| Compound | Space group | Functional | Result |
|---|---|---|---|
| FeAuNi2 | R-3m | DFT (PBEsol) | density of states N(E) averaged over approximately EF ± 0.2 eV 0.905 states/eV per atom; mean Fermi velocity ⟨vF⟩ 3.672 10⁵ m/s; spin polarization near the Fermi level -63.41 %; largest atomic spin magnetic moment 2.709 Bohr magnetons; Drude ħω_p (rms average over x, y and z) 6.240 eV; ħω_p,ab 6.684 eV |
| ordered NiSi0.25Ge0.75 | #6 | MACE-MPA-0 (machine-learned potential) | atomic volume 13 Å3/atom |